First-principles data

We ran GGA-PBE on the B2 nickel monoaluminide(110) surface (16.4 Å thick film) and found that its surface energy is 1.62 J/m².
We ran GGA-PBE on the (100) surface of LaSi2NbO8 (I-4m2) (3.4 Å film) (remark: doubtful: it includes the strain energy of another functional's geometry) and found that its surface energy is 0.70 J/m².
We ran GGA-PBE on the ordered NbAs0.5P0.5(010) surface (Imm2) (3.4 Å thick film) (remark: doubtful: it includes the strain energy of another functional's geometry) and found that its surface energy is 1.78 J/m².
We ran GGA-PBEsol on the (010) surface of SnSi3CGe3 (Cm) (7.6 Å film) and found that its surface energy is 1.08 J/m².
When the TaNbCN(11-20) surface (R3m) (7.8 Å thick film) is calculated with GGA-PBEsol, the surface energy is 3.05 J/m².
We ran SevenNet-0 (machine-learned potential) on the (111) surface of Pt3Al (Pm-3m) (4.5 Å film) and found that its surface energy is 1.38 J/m².
We ran LDA on the (100) surface of LiFeAs (P4/nmm) (9.3 Å film) (remark: doubtful: it includes the strain energy of another functional's geometry) and found that its surface energy is 1.71 J/m².
We ran MACE-MPA-0 (machine-learned potential) on the (101) facet of Zr2Si (dizirconium silicide) (I4/mcm) (10.3 Å thick film) and found that its surface energy is 1.89 J/m².
When the Cu2NiSn(010) surface (P2_1/m) (4.3 Å thick film) is calculated with GGA-PBEsol, the surface energy is 1.21 J/m².
When Cu (Fm-3m) is measured, the mean surface energy is 1.6 J/m² (just below melting point, approximate). We ran LDA (VWN) on the (110) facet of Cu (copper) (7.6 Å thick film) (remark: doubtful: it includes the strain energy of another functional's geometry) and found that its surface energy is 2.13 J/m².
We ran r²SCAN on the TiIrSi2(010) surface (P2_1/m) (4.0 Å thick film) (remark: doubtful: it includes the strain energy of another functional's geometry) and found that its surface energy is 1.47 J/m².
We ran LDA on the NaCl-type silver chloride(001) surface (10.9 Å thick film) (remark: doubtful: it includes the strain energy of another functional's geometry) and found that its surface energy is 0.33 J/m².
We ran PBE+D3 on the In2AlAs2Sb(010) surface (Imm2) (4.3 Å thick film) (remark: doubtful: it includes the strain energy of another functional's geometry) and found that its surface energy is 0.59 J/m².
When the (110) surface of Ti2CN (P4/mmm) (6.4 Å film) is calculated with SevenNet-0 (machine-learned potential), the surface energy is 1.63 J/m².
When the (001) facet of PdSi (palladium monosilicide) (P2_13) (9.8 Å thick film) is calculated with GGA-PBE, the surface energy is 0.59 J/m².
We ran r²SCAN on the IrPtGe2(010) surface (Pmn2_1) (11.0 Å thick film) (remark: doubtful: it includes the strain energy of another functional's geometry) and found that its surface energy is 2.08 J/m².